Computed values

Task: estimate the RPBE on r2SCAN geometries result for one impact of a neutral 35 eV Ar atom on amorphous Al2O3 with fluorine, reconstructed (impinging along the normal, aimed 0.1 Å from the highest Al, with the line 0.84 Å from an F atom 1.3 Å over the top and 0.10 Å from an Al atom in the top level, surface at 0 K, at maximum projectile force) (remark: not checked against measurements; one trajectory, not a mean; a learned potential made the glass).
Answer: system potential energy measured from that of the unperturbed target and the free projectile 9.19 eV

Task: estimate the LDA on r2SCAN+rVV10 geometries result for a free-standing (100) slab of antipolar orthorhombic (Pbca) HfO2 with 6 cation layers (indexed with a = 10.0 Å, b = 5.2 Å, c = 5.0 Å, coverage of 1 H2O per 26 Å² on each surface) (remark: the same calculation in r2SCAN+rVV10 missed its lab check; the bare film is only metastable).
Answer: adsorption energy per H2O relative to the bare film (negative if favorable) -2.315 eV

Task: estimate the r2SCAN ΔSCF on r2SCAN+rVV10 geometries result for a C atom (bonded to H and 2 C, and to Ni of the surface; one of 2 alike) of intact adsorbed CoCp(CO)2 on bare NiSi(010), in the setting Pnma, whose b is the shortest axis (coverage 0.89 per nm²) (remark: not checked against measurements; the thin slab distorts; the surface is metastable, as it has a lower form; partly dissociated, with a bond stretched by over 18%).
Answer: initial-state part of the C 1s shift (relative to C bonded to H, 2 C and Co in gaseous CoCp(CO)2, after adding the adsorbate-free surface's work function) 0.47 eV

Q: What does ωB97M-V/C-PCM//B3LYP-D4 give for Si-H bond breaking by aqueous OH⁻ etchant on silicon (Si(SiH3)2(OH)-H cluster model) (with 3 extra explicit water molecules and 1 M etchant, via an associative route) (remark: this method missed its lab check)?
A: The free energy of intermediate 1 (adduct) at 25 °C with respect to the separated reactants is 6.8 kJ mol⁻¹ and the G(INT2) − G(separated reactants) at 25 °C (bond broken, new group on the center) is 20.0 kJ mol⁻¹.